Q: What does r²SCAN give for a vacancy on the O sublattice in α-SnO (charge state +2) (remark: such values missed their lab check, which had only other elements)?
A: The initial-state chemical shift of the Sn 3d binding energy with respect to the defect-free host, averaged over 4 atoms located 2.4 Å from the center of the defect is 0.51 eV and the initial-state chemical shift of the Sn 3d binding energy with respect to the defect-free host, averaged over 4 atoms located 4.3 Å from the center of the defect is 0.18 eV.

Q: What does r²SCAN give for the In–Sb complex (In_{Sn}–Sb_{Sn}) in tetragonal rutile SnO2 (charge state 0) (remark: such values missed their lab check, which had only other elements)?
A: The Sn 3d binding energy shift from the defect-free crystal in the initial-state approximation, for one atom 4.8 Å from the defect centre (lower value of 2 site types at this distance) is -0.26 eV and the initial-state Sn 3d core-level shift (CLS, binding-energy scale) from pristine bulk for one atom in the shell 4.8 Å from the defect center, higher in value of the shell's 2 site classes is 0.20 eV.